Calculated properties

Formula	Space group	System	Theory	Result	observed
1T-PdTe₂	-	uniaxial strain ε = -4.5% along [112̄0]	WC	density of states within about 0.2 eV of the Fermi energy 0.500 states/eV per atom; Fermi-surface average of vF 6.966 10⁵ m/s; total energy per atom referenced to zero strain 10.14 meV atom⁻¹; uniaxial stress (tension positive) -2.752 GPa	-
TiHfCP	P3m1	-	DFT-LDA	density of states within about 0.2 eV of the Fermi energy 0.597 states/eV per atom; Fermi-surface average of vF 2.897 10⁵ m/s	-
TaW₃	Cmmm	-	DFT (r2SCAN)	density of states within about 0.2 eV of the Fermi energy 0.355 states/eV per atom; Fermi-surface average of vF 7.521 10⁵ m/s; GH 128.1 GPa; modulus of elasticity (Hill average) 334.6 GPa; directionally averaged bare plasma frequency 6.562 eV; direction-averaged ρλ 10.47 10⁻¹⁶ Ω m²	-
Ti2ZrC3	I4/mmm	-	DFT (PBEsol)	density of states within about 0.2 eV of the Fermi energy 0.142 states/eV per atom; directionally averaged bare plasma frequency 2.834 eV; c-axis unscreened plasma energy 2.952 eV; direction-averaged ρλ 33.25 10⁻¹⁶ Ω m²; basal-plane resistivity scaling figure of merit (ρ0λ) 34.10 10⁻¹⁶ Ω m²; ρλ figure of merit for c-axis transport 31.66 10⁻¹⁶ Ω m²	-
AuCuGe₂	P3̄m1	-	DFT (PBEsol)	density of states within about 0.2 eV of the Fermi energy 0.331 states/eV per atom; Fermi-surface average of vF 10.18 10⁵ m/s; GH 29.65 GPa; modulus of elasticity (Hill average) 81.49 GPa; C11 134.2 GPa; C12 100.2 GPa	-
RuO2	P42/mnm	+2% biaxial strain in the (001) plane	DFT-LDA	density of states within about 0.2 eV of the Fermi energy 0.660 states/eV per atom; total energy per atom referenced to zero strain 10.07 meV atom⁻¹; average in-plane normal stress (+ tensile, − compressive) 8.098 GPa	-
rock-salt NbC	Fm3̄m	(111) in-plane biaxial strain of +0.8%	DFT (r2SCAN)	density of states within about 0.2 eV of the Fermi energy 0.356 states/eV per atom; Fermi-surface average of vF 8.358 10⁵ m/s; directionally averaged bare plasma frequency 7.599 eV; ħω_p,ab 7.563 eV; c-axis unscreened plasma energy 7.670 eV; direction-averaged ρλ 7.202 10⁻¹⁶ Ω m²	-
ordered Si₀.₅Sn₀.₅	R3̄m	-	revTPSS	density of states within about 0.2 eV of the Fermi energy 0.261 states/eV per atom; Fermi-surface average of vF 4.691 10⁵ m/s	-
NbSiC2	P3m1	-	DFT (r2SCAN)	density of states within about 0.2 eV of the Fermi energy 0.593 states/eV per atom; Fermi-surface average of vF 2.904 10⁵ m/s; GH 95.02 GPa; modulus of elasticity (Hill average) 245.9 GPa; C11 356.5 GPa; C12 121.2 GPa	-
BaAlSi	P-6m2	-	DFT (PBE)	density of states within about 0.2 eV of the Fermi energy 0.545 states/eV per atom; Fermi-surface average of vF 4.423 10⁵ m/s	-
3R-CaGe2	R-3m	-	DFT-LDA	density of states within about 0.2 eV of the Fermi energy 0.193 states/eV per atom; Fermi-surface average of vF 4.527 10⁵ m/s	-
Mo₂RhCu	P4mm	-	DFT (PBE)	density of states within about 0.2 eV of the Fermi energy 1.221 states/eV per atom; Fermi-surface average of vF 2.273 10⁵ m/s	-
L12 MgAg₃	Pm3̄m	(001) in-plane biaxial strain of -2.4%	DFT (r2SCAN)	density of states within about 0.2 eV of the Fermi energy 0.261 states/eV per atom; Fermi-surface average of vF 12.71 10⁵ m/s; directionally averaged bare plasma frequency 8.967 eV; ħω_p,ab 8.865 eV; c-axis unscreened plasma energy 9.168 eV; direction-averaged ρλ 8.575 10⁻¹⁶ Ω m²	-
Hf₂TiC₃	Immm	-	WC	density of states within about 0.2 eV of the Fermi energy 0.148 states/eV per atom	-
cubic ReO₃	Pm3̄m	under an applied pressure of 15 GPa	DFT (PBEsol)	density of states within about 0.2 eV of the Fermi energy 0.201 states/eV per atom; Fermi-surface average of vF 9.280 10⁵ m/s; GH 139.5 GPa; modulus of elasticity (Hill average) 366.2 GPa; C11 819.5 GPa; C12 79.04 GPa	ReO3 (ReO3 type, Pm-3m) at ambient pressure: C11 = 570 GPa (single crystal, 303 K, free vibration resonance), C12 = 7 GPa (single crystal, 303 K, free vibration resonance); ReO3 (cubic, Pm-3m) at ambient pressure: shear modulus = 125.76 GPa (293 K, Hill average from single-crystal elastic constants, resonance)
HfTi2C3	P-3m1	-	DFT (r2SCAN)	density of states within about 0.2 eV of the Fermi energy 0.129 states/eV per atom; GH 187.8 GPa; modulus of elasticity (Hill average) 451.6 GPa; C11 502.2 GPa; C12 126.3 GPa; C13 130.4 GPa	-